ωB97M-V/SMD//B3LYP-D4 with no outer waters predicts that the uncharged aqueous species [Ta(C6H12NO3)(OH)2] (distorted octahedral, singlet, ligand bound by 3 alcohol O and 1 amine N; ligand, in any protonation state: triethanolamine) has an intrinsic atomic orbital charge on Ta of 1.94 e, an intrinsic atomic orbital charge on the triethanolamine ligand of -1.08 e, a mean intrinsic atomic orbital charge per hydroxide ligand of -0.43 e and an intrinsic atomic orbital charge on the most positive H of 0.417 e.